Calculated properties

Task: estimate the r2SCAN meta-GGA result for Sr2PdRhO6 in C2/m, No. 12.
Answer: average QTAIM atomic volume of Sr 15.3 Å³, average QTAIM atomic volume of Pd 11.2 Å³, average QTAIM atomic volume of Rh 10.6 Å³ and average QTAIM atomic volume of O 11.8 Å³

Task: estimate the r2SCAN meta-GGA result for CrRhIr2 in Ama2, No. 40.
Answer: unsigned on-site spin magnetic moment (Cr, w/ SOC) 2.24 μ_B

Task: estimate the r²SCAN shifted to the HSE06 gap result for Rb2(HF)(BF4)F in Cm.
Answer: static index of refraction (electronic only) 1.37, optical dielectric constant 1.88, refractive index n (λ = 589 nm) 1.38, long-wavelength birefringence 0.018, optical birefringence at 589 nm 0.018 and V_d 130

Q: What does r2SCAN meta-GGA give for Ta2MnRu3 in P4/mmm, No. 123?
A: The density of states at the Fermi energy is 0.31 per eV per atom.